First-principles data

compound; space group; case; theory; result; experiment
CdSnBi2; P4/mmm; -; PBEsol; V/N 27.4 Å³/atom; -
Hf3Ga5; Pmmm, no. 47; -; r2SCAN; "D_calc 10.50 g cm⁻³; average nearest-neighbor distance 2.795 Å; cell parameter a 3.935 Å; length of lattice vector b 4.130 Å; length of lattice vector c 8.600 Å; average distance from the Hf site to its 12 nearest neighbors 2.930 Å"; -
CrPt12Zn3; P4/mmm; -; PET-OMat-S (machine-learned potential); V/N 15.0 Å³/atom; -
YLuC3N6; Cm, no. 8; constrained to the YScC3N6 lattice; PBEsol; median photon energy hν for optical transitions 6.625 eV; -
PtNb2S6; C2/m, no. 12; at 2 GPa; LDA; theoretical band gap 0.00 eV; -
In7Sn2; P-31m, no. 162; -; r2SCAN; V/N 26.6 Å³/atom; -
Co2Pt7; P-31m, no. 162; -; PBEsol+DMFT; "maximum dynamically screened moment of a d shell in the paramagnetic state 1.682 μB; largest instantaneous d-shell magnetic moment 1.932 μB"; -
Mo2NbW5; Cmmm, no. 65; -; r2SCAN; compression modulus 288 GPa; -
Hf5RhRu4; P4/mmm, no. 123; -2% (001) biaxial strain; PBEsol; V/N 16.2 Å³/atom; -
Cr2TiNbN4; Cm; -; PET-OMat-S (machine-learned potential); lowest zone-center optical phonon frequency (negative if imaginary) 92.72 cm⁻¹; -
TiAg2Al; Fm-3m, no. 225; -; SOGGA; V/N 16.0 Å³/atom; -
SiCl4; I-43m, no. 217; at 0.5 GPa; r²SCAN+D3(BJ); "hole eff. mass (directional harmonic avg.) 1.831 m0; median photon energy hν for optical transitions 10.99 eV"; -
NaScAg2Cl6; R3, no. 146; at 3 GPa; HSE06; theoretical Eg^dir 4.613 eV; -
CrPtPdNi; P2/m, no. 10; +0.8% (010) biaxial strain; PBEsol; "first-shell Pt bond distance (max.) 2.696 Å; strain along the (010) plane normal -0.615 %"; -
Ru3Ni5; Cmmm; -; mBEEF; mean density of states in a window of roughly ±0.2 eV centred on EF 1.383 states/eV per atom; -
BaSrMgH6; P3m1, no. 156; -; RPA@r²SCAN; formation enthalpy -0.53 eV per atom; -
CsRb2RhO4; I-4m2, no. 119; -; r2SCAN; net spin moment 0.25 Bohr magnetons per atom; -
ordered Cd0.8Hg0.2S0.4Te0.6; Cm, no. 8; -; r2SCAN; theoretical Eg^dir 0.589 eV; -
Zr6CSb; R-3, no. 148; -; HSE06; "elastic constant C33 208.6 GPa; elastic constant C44 59.12 GPa; Poisson's ratio (Hill) 0.275; polycrystalline longitudinal sound velocity 5.421 km/s; transverse sound velocity vt of the polycrystalline aggregate 3.020 km/s; Debye temperature ΘD from the average sound velocity 363.8 K"; -
Ti2S3Te; P3m1; at 4 GPa; LDA+SOC; V/N 17.9 Å³/atom; -
Bi3SbS3Te3; Pm; -; rev-vdW-DF2; V/N 29.9 Å³/atom; -
AgPdAu2In; P3m1, no. 156; -; HSE06; mean density of states in a window of roughly ±0.4 eV centred on EF 0.273 states/eV per atom; -
HfIr; Pm-3m, no. 221; constrained to the TiIr lattice; HSE06; "mean density of states in a window of roughly ±0.2 eV centred on EF 0.504 states/eV per atom; ⟨vF⟩ 10.08 10⁵ m/s"; -
HfMnIrRh; F-43m; -; SOGGA11; lowest zone-center optical phonon frequency (negative if imaginary) 134.5 cm⁻¹; -
Ba2TiSnS6; P4mm, no. 99; -0.8% (001) biaxial strain; r2SCAN; strain along the (001) plane normal 1.590 %; -
HfVIr6; Fm-3m, no. 225; -; SevenNet-0 (machine-learned potential); formation enthalpy -0.59 eV per atom; -
Sc2Se3; Fddd, no. 70; uniaxial strain ε = +3% along [001]; LDA; theoretical band gap 0.45 eV; unstrained Sc2Se3 (Fddd): band gap = 2.13 eV
RuPtCu2Al2; Fmm2, no. 42; -; HSE06; formation enthalpy -0.14 eV per atom; -
SnW2O8; P-3m1, no. 164; -; HSE06+D3; electron effective mass 2.02 m0; -
W5Se2; I4/mmm, no. 139; -; HSE06+D3(BJ); "elastic constant C33 183.6 GPa; elastic constant C44 5.47 GPa; Poisson's ratio (Hill) 0.361"; -
ordered K0.6Li0.4NbO3; P4/mbm, no. 127; -1.5% (110) biaxial strain; HISS; theoretical band gap 3.87 eV; unstrained K0.6Li0.4NbO3 (P4bm): band gap = 3.2 eV (298 K)
Rb3TeO3F3; R3, no. 146; constrained to the Cs3TeO3F3 lattice; SevenNet-l3i5 (machine-learned potential); "Hill shear modulus 8.50 GPa; isotropic Young's modulus in the Voigt–Reuss–Hill (VRH) scheme 21.23 GPa; elastic constant C11 27.86 GPa; elastic constant C12 9.88 GPa; elastic constant C13 9.01 GPa; elastic constant C33 18.43 GPa"; -